Computed values

amorphous Ta<sub>2</sub>O<sub>5</sub> surface bearing 4.7 OH groups per nm², reaction [C4H9S]* + HfCl4 → Cl* + [C4H9S]HfCl3* at a full inhibitor layer of butanethiol (bound by BuSH + OH* → C4H9S* + H2O; 3.1 per nm²), less one molecule per cell,, surface cell area 1.27 nm², p = 10 Pa
functional: transition-state theory on optB88-vdW//r2SCAN+rVV10
remark: not checked against measurements; an unconfirmed saddle; one patch of a glass that a learned potential made; the slab has a lower form; with estimated vibrations
log10 of the rate constant from the adsorbed state in s⁻¹ at 250 °C: 5.9